Task: estimate the HISS result for F12 Fe1 Mn3 Sn2 in C2.
Answer: net moment 1.06 μB/atom

Task: estimate the r2SCAN result for a two-dimensional structure of Cr1 S5 Se1 Ta2 in Cm (2-layer slab).
Answer: net moment 0.22 μB/atom

Task: estimate the GAM result for AgCrSnSe4 in Imma.
Answer: net moment 0.43 μB/atom

Q: What does r2SCAN give for the Al2 O7 V2(001) surface in C2/c (t$_{film}$ = 4.8 Å)?
A: The net moment is 0.18 μB/atom.

Q: What does PBEsol give for the Ga1 Mn3(10$\bar{1}$0) surface in P6$_3$/mmc (t$_{film}$ = 4.4 Å) (remark: not the ground state; doubtful: the cells may be in different spin or electronic states, so their differences needn't come from the stated change)?
A: The net moment is 0.51 μB/atom.

Task: estimate the r2SCAN+rVV10 result for the Co1 Hf1 Sc1 Zn1(110) surface in P4mm (t$_{film}$ = 4.5 Å).
Answer: net moment 0.01 μB/atom

Task: estimate the HSE06 result for the Co2 Mg1 Zr3(110) surface in P4/mmm (t$_{film}$ = 4.3 Å).
Answer: net moment 0.05 μB/atom

Q: What does r2SCAN+SOC give for the (110) surface of CrAl4 in I4/m (9.1 Å film)?
A: The net moment is 0.50 μB/atom.

Q: What does BEEF-vdW give for Co4InO8 in F-43m?
A: The net moment is 0.08 μB/atom.

Q: What does optPBE-vdW give for the (10$\bar{1}$0) facet of FeB$_2$ (iron diboride) in P6$_3$/mmc (t$_{film}$ = 9.6 Å)?
A: The net moment is 0.06 μB/atom.

Task: estimate the HSE06 result for the Ba1 Ir1(11$\bar{2}$0) surface in R$\bar{3}$m (t$_{film}$ = 8.7 Å).
Answer: net moment 0.26 μB/atom

Task: estimate the PBEsol result for MnCu$_2$Al Heusler alloy.
Answer: net moment 0.85 μB/atom
Experimentally, MnCu2Al (Fm-3m) has a saturation moment per atom of 1.03 μB (L21, spontaneous magnetisation at 4.2 or 5 K).

Q: What does optB88-vdW give for the Ni3Sn-type Ni$_3$In(0001) surface (t$_{film}$ = 10.4 Å)?
A: The net moment is 0.17 μB/atom.

Q: What does r2SCAN give for the Mg13 Mn1(100) surface in C2/m (t$_{film}$ = 12.3 Å) (remark: not the ground state)?
A: The net moment is 0.29 μB/atom.

Q: What does PBEsol give for the (100) surface of Co3Si in Pmmn (5.9 Å film)?
A: The net moment is 0.94 μB/atom.

Q: What does TASK give for the As1 Cr2(001) surface in P4/nmm (t$_{film}$ = 6.2 Å)?
A: The net moment is 1.70 μB/atom.